First-principles data

trigonal MgRuF$_6$ (P$\bar{3}$1c, no. 163) / r2SCAN / net moment 0.00 μB/atom
tetragonal NbV$_5$Mo$_4$ (P4/mmm, no. 123) / r2SCAN / shear modulus 44.7 GPa / Young's modulus 126 GPa / Poisson ratio 0.41 / density 8.34 g/cm³ / hydrostatic bulk modulus 220 GPa / universal anisotropy index 2.7